* C at the (21-31) twin boundary in hcp Ru, interstitial, 3.21 solute atoms per nm²: DFT (r2SCAN) shortest C-Ru distance 2.03 Å, Bader charge of the C solute -0.82 e, expansion normal to the boundary, relative to the clean one 0.10 Å